{"formula": "triclinic Pd4Ge", "sg": "P-1, #2", "xc": "r²SCAN", "ħω_p [eV]": 4.97, "root mean square (RMS) electron velocity on the Fermi surface [×10⁵ m/s]": 5.47, "λ × ρ0 [×10⁻¹⁶ Ω m²]": 11.6, "ωp,min [eV]": 4.70, "maximum plasma energy ħω_p [eV]": 5.12, "ρ × λ (best axis) [×10⁻¹⁶ Ω m²]": 11.1}